At the HSE06 hybrid DFT level, a (001) slab of Au1 O1 in C2/c, monoclinic (7.7-Å-thick slab) (remark: doubtful: it includes the strain energy of another functional's geometry) shows a surface energy of 1.26 J m⁻². At the r2SCAN meta-GGA level, vanadium-site Sb (Sb_{V}) in trirutile Ta2VO6 (1/4 substitution) (remark: not the ground state) shows an a of 4.799 Å, a c of 9.270 Å, an average nearest-neighbor distance at the 6-coordinate dopant site of 2.226 Å and an atomic volume change ΔΩ/Ω0 of 2.912 %. At the HSE06 hybrid DFT level, a (100) slab of As2 Cu2 Sr1 in P4/nmm, tetragonal (4.2-Å-thick slab) (remark: doubtful) shows a work function of 3.97 eV. At the MS-PBEl level, a (100) slab of ordered Sn0.5Ge0.25Si0.25O2 in Imm2, orthorhombic (9.7-Å-thick slab) (remark: doubtful: it includes the strain energy of another functional's geometry) shows a surface energy of 0.84 J m⁻². According to PBEsol+SOC, Mo-site Rh (Rh_{Mo}) in Ir3 Mo1 in P6_3/mmc, hexagonal (1/6 substitution) has a DOS near EF (about ±0.4 eV) of 0.777 states/eV per atom. At the mBEEF level, Al1 In2 N8 Sc2 Y3 in P2/m, monoclinic shows a ΔHf of -1.25 eV/atom. According to r2SCAN meta-GGA, a neutral Mg-on-Fe antisite defect (Mg_{Fe}) in Fe1 Ga3 Mg2 in P6_3/mmc, hexagonal (36-atom supercell) has a mean outward displacement of first-shell atoms from the defect site of 0.135 Å and a maximum atomic displacement in the host lattice of 0.142 Å. At the r2SCAN+D3(BJ) level, a neutral missing In atom (V_{In}) (site 3 of 4) in Al3 In4 P5 Sb2 in Cm, monoclinic (42-atom supercell) (remark: doubtful) shows a net μ_spin per cell of 0.963 Bohr magnetons. According to PET-OMAD-S (machine-learned potential), ordered Ta0.25Nb0.75P in Cm, monoclinic has a VRH shear modulus G of 99.97 GPa, a Hill-averaged Young's modulus of 251.2 GPa, a maximum phonon frequency at Γ (simulation cell) of 416.4 cm^-1, a ΔH_mix relative to TaP (Cmcm) and NbP (Cmcm) of -0.515 meV atom⁻¹, a νH of 0.257 and a longitudinal wave velocity of the polycrystalline aggregate of 6.135 km/s. At the GAM level, Sr-site Na (Na_{Sr}) (site 2 of 2) in alpha-strontium metasilicate (1/6 substitution) shows a net μ_spin per cell of 0.999 Bohr magnetons and a maximum local spin moment of 0.105 Bohr magnetons. According to MACE-MPA-0 (machine-learned potential), Li3 O2 P1 S2 in Fmm2, orthorhombic (remark: doubtful: it relaxed to a cell whose proportions differ from the given one's by over 8%) has a maximum phonon frequency at Γ (simulation cell) of 996.7 cm^-1 and a ΔH_mix relative to Li3PO4 (I-42m) and Li3PS4 (I-42m) of 96.47 meV atom⁻¹. According to DFT-LDA, a (11-20) slab of Ge1 I1 O6 Rb1 in P312, trigonal (7.6-Å-thick slab) has a computed bandgap of 1.15 eV. According to HSE06 hybrid DFT, a (010) slab of As1 Cd1 P1 Si1 in Cc, monoclinic (4.1-Å-thick slab) has a computed minimum vertical band gap of 1.800 eV. At the r2SCAN meta-GGA level, the (001) surface of RhPt2 in I41/amd (11.6 Å film) shows an avg. NN distance rNN of 2.719 Å, a z_max − z_min of the slab's atomic positions of 9.679 Å and a closest atom–atom distance of 2.705 Å. According to DFT (PBEsol), the (100) surface of RhCo in I41/amd (7.2 Å film) has a surface energy of 2.78 J m⁻². At the TM level, Te-site Bi (Bi_{Te}) in Ag2 S1 Sn1 Te2 in Cm, monoclinic (1/12 substitution) (remark: doubtful: it includes the strain energy of another functional's geometry) shows an energy of substitution of 1.08 eV.